Simulation summary

Formula  Space group  System  Functional  Result
4H-SiC  -  Cd_C center, on the 2b site with 4 Si neighbours at a mean 1.88 Å  DD-RSH-CAM  closest cadmium–silicon distance, charge state +4 2.40 Å; off-centre displacement of the Cd atom at charge +4 0.14 Å; closest cadmium–silicon distance, charge state +3 2.34 Å; off-centre displacement of the Cd atom at charge +3 0.15 Å; closest cadmium–silicon distance, charge state +2 2.33 Å; off-centre displacement of the Cd atom at charge +2 0.12 Å
diamond cubic Si  Fd-3m  Cd_Si center  DD-RSH-CAM  closest cadmium–silicon distance, charge state -2 2.46 Å; off-centre displacement of the Cd atom at charge -2 0.01 Å